First-principles data

- MgCl2 (10-14) surface, top Mg atom (originally bonded to 5 Cl) carrying 1 SCH3 (the surface has 1 Cl fewer), 1.56 nm² cell: r²SCAN+rVV10 Bader charge of the Mg atom 1.73 e, total Bader charge of the ligands -0.83 e, outward displacement of the Mg atom 0.00 Å, length of the Mg atom's shortest bond to the surface 2.38 Å, number of the Mg atom's remaining bonds to the surface 4